Computed values

antiparallel two-layer stack with SnSe2 below, CdCl2 above and atomic planes ordered AbC AcB from the bottom up, sites lettered from the bottom, anions in capitals, strained to a common lattice / rev-vdW-DF2 (remark: not checked against measurements; sensitive to the choice of valence shells) / vertical distance between the nearest atomic planes of adjacent layers 3.078 angstrom
bilayer of HfSSe (S-Hf-Se from the bottom) in AbC AbC stacking, sites lettered from the bottom, anions in capitals / r2SCAN+rVV10 / vertical distance between the nearest atomic planes of adjacent layers 3.082 angstrom / rigid-layer shear mode frequency 15.1 cm⁻¹ / LB mode frequency (rigid-layer approximation) 28.8 cm⁻¹
a bilayer of GaSe-type GaInSe2 (Se-In-Ga-Se from the bottom) on ZrSe2 in AbC AbbA stacking, sites lettered from the bottom, anions in capitals, strained to a common lattice / r2SCAN+rVV10 (remark: not checked against measurements) / vertical distance between the nearest atomic planes of adjacent layers 3.123 angstrom / potential step (top vacuum minus bottom vacuum) 332.1 mV / rigid-layer shear mode frequency 14.3 cm⁻¹ / LB mode frequency (rigid-layer approximation) 27.1 cm⁻¹ / transferred electron density Δn (bottom layer → top layer) -0.72 ×10¹² cm⁻²
antiparallel-oriented AlSe-on-SnS2 heterobilayer (GaSe-type AlSe), AbC-AccA, sites lettered from the bottom, anions in capitals, strained to a common lattice / LDA (remark: not checked against measurements) / vertical distance between the nearest atomic planes of adjacent layers 2.968 angstrom / potential step (top vacuum minus bottom vacuum) 188.4 mV / rigid-layer shear mode frequency 18.9 cm⁻¹ / LB mode frequency (rigid-layer approximation) 32.6 cm⁻¹
heterobilayer of ZrSSe over SnS2, stacked AbC AcB, with atomic planes S, Zr, Se from the bottom up in the upper layer, sites lettered from the bottom, anions in capitals, strained to a common lattice / rev-vdW-DF2 (remark: not checked against measurements; sensitive to the choice of valence shells) / vertical distance between the nearest atomic planes of adjacent layers 3.011 angstrom
van der Waals bilayer of WSSe in AbA BcB registry with the Se sides of its two Se-W-S layers facing each other, at -2% biaxial strain, sites lettered from the bottom, anions in capitals / optB86b-vdW (remark: not checked against measurements; sensitive to the choice of valence shells) / vertical distance between the nearest atomic planes of adjacent layers 3.279 angstrom
ZrS2-supported ZrSSe layer (S-Zr-Se bottom to top) in AbC AbC registry, sites lettered from the bottom, anions in capitals, strained to a common lattice / rev-vdW-DF2 (remark: not checked against measurements; sensitive to the choice of valence shells) / vertical distance between the nearest atomic planes of adjacent layers 2.914 angstrom
a bilayer of MoSSe (Se-Mo-S from the bottom) on MoSSe (S-Mo-Se from the bottom) in AbA BcB stacking, under a vertical pressure of 8 GPa, sites lettered from the bottom, anions in capitals / r2SCAN+rVV10 (remark: not checked against measurements) / vertical distance between the nearest atomic planes of adjacent layers 2.758 angstrom / potential step (top vacuum minus bottom vacuum) -105.6 mV / rigid-layer shear mode frequency 35.1 cm⁻¹ / LB mode frequency (rigid-layer approximation) 62.3 cm⁻¹ / energy spacing between the highest and second-highest valence bands at K 134 meV / ΔV (electrostatic potential averaged over atomic sites, top layer − bottom layer) -99.0 mV
bilayer of SnSSe (Se-Sn-S from the bottom) on SnSSe (S-Sn-Se from the bottom) in AbC AbC stacking, sites lettered from the bottom, anions in capitals / LDA (remark: not checked against measurements) / vertical distance between the nearest atomic planes of adjacent layers 2.845 angstrom / rigid-layer shear mode frequency 21.1 cm⁻¹ / LB mode frequency (rigid-layer approximation) 31.0 cm⁻¹
a bilayer of GaSe-type In2SSe (S-In-In-Se from the bottom) on GaSe-type In2SSe (Se-In-In-S from the bottom) in AbbA BccB stacking, sites lettered from the bottom, anions in capitals / optB86b-vdW (remark: not checked against measurements; sensitive to the choice of valence shells) / vertical distance between the nearest atomic planes of adjacent layers 2.895 angstrom
bilayer of GaSe-type GaInSe2 (Se-Ga-In-Se from the bottom) on SnSe2 in AbC AccA stacking, sites lettered from the bottom, anions in capitals, strained to a common lattice / LDA (remark: not checked against measurements) / vertical distance between the nearest atomic planes of adjacent layers 2.949 angstrom / potential step (top vacuum minus bottom vacuum) -119.7 mV / rigid-layer shear mode frequency 15.3 cm⁻¹ / LB mode frequency (rigid-layer approximation) 27.5 cm⁻¹
AbC-AbC-stacked parallel MgI2 bilayer, sites lettered from the bottom, anions in capitals / LDA (remark: not checked against measurements) / vertical distance between the nearest atomic planes of adjacent layers 3.376 angstrom / rigid-layer shear mode frequency 13.7 cm⁻¹ / LB mode frequency (rigid-layer approximation) 26.4 cm⁻¹
bilayer of BiTeBr (Te-Bi-Br from the bottom) in AbC AcB stacking, sites lettered from the bottom, anions in capitals / LDA (remark: not checked against measurements) / vertical distance between the nearest atomic planes of adjacent layers 2.931 angstrom / potential step (top vacuum minus bottom vacuum) -1338.8 mV / rigid-layer shear mode frequency 12.7 cm⁻¹ / LB mode frequency (rigid-layer approximation) 24.6 cm⁻¹
ZrSe2-supported ZrSSe layer (S-Zr-Se bottom to top) in AbC AbC registry, sites lettered from the bottom, anions in capitals, strained to a common lattice / LDA (remark: not checked against measurements; rough, as the gap is nearly or fully closed) / vertical distance between the nearest atomic planes of adjacent layers 2.798 angstrom / potential step (top vacuum minus bottom vacuum) -43.7 mV / rigid-layer shear mode frequency 19.3 cm⁻¹ / LB mode frequency (rigid-layer approximation) 39.4 cm⁻¹
a parallel bilayer of H-WTe2 on HfS2 in AbC AbA stacking, sites lettered from the bottom, anions in capitals, strained to a common lattice / optB86b-vdW (remark: not checked against measurements; rough, as the gap is nearly or fully closed; sensitive to the choice of valence shells) / vertical distance between the nearest atomic planes of adjacent layers 3.173 angstrom
monolayer InS (GaSe type) on monolayer ZrSe2, parallel-stacked, AbC AbbA, sites lettered from the bottom, anions in capitals, strained to a common lattice / rev-vdW-DF2 (remark: not checked against measurements; sensitive to the choice of valence shells) / vertical distance between the nearest atomic planes of adjacent layers 2.934 angstrom
bilayer of GaSe-type Ga2SeTe (Te-Ga-Ga-Se from the bottom) on SnSe2 in AbC AccA stacking, sites lettered from the bottom, anions in capitals, strained to a common lattice / rev-vdW-DF2 (remark: not checked against measurements; rough, as the gap is nearly or fully closed; sensitive to the choice of valence shells) / vertical distance between the nearest atomic planes of adjacent layers 3.159 angstrom
antiparallel bilayer of boron phosphide in Ab Ba stacking, sites lettered from the bottom, anions in capitals / r2SCAN+rVV10 / vertical distance between the nearest atomic planes of adjacent layers 4.034 angstrom / LB mode frequency (rigid-layer approximation) 59.0 cm⁻¹
parallel AbC AbC-stacked bilayer ZnI2 (CdI2-type), sites lettered from the bottom, anions in capitals / rev-vdW-DF2 (remark: not checked against measurements; sensitive to the choice of valence shells) / vertical distance between the nearest atomic planes of adjacent layers 3.493 angstrom
bilayer of GaSe-type GaInS2 (S-Ga-In-S from the bottom) on SnSe2 in AbC AccA stacking, sites lettered from the bottom, anions in capitals, strained to a common lattice / LDA (remark: not checked against measurements) / vertical distance between the nearest atomic planes of adjacent layers 2.980 angstrom / potential step (top vacuum minus bottom vacuum) -284.5 mV / rigid-layer shear mode frequency 14.6 cm⁻¹ / LB mode frequency (rigid-layer approximation) 28.6 cm⁻¹
antiparallel bilayer of CdI2-type ZnBr2 on ZrSe2 with AbC AcB stacking, sites lettered from the bottom, anions in capitals, strained to a common lattice / optB86b-vdW (remark: not checked against measurements; sensitive to the choice of valence shells) / vertical distance between the nearest atomic planes of adjacent layers 3.140 angstrom
bilayer of BiTeCl (Cl-Bi-Te from the bottom) on BiTeCl (Te-Bi-Cl from the bottom) in AbC AcB stacking, sites lettered from the bottom, anions in capitals / rev-vdW-DF2 (remark: not checked against measurements; sensitive to the choice of valence shells) / vertical distance between the nearest atomic planes of adjacent layers 2.672 angstrom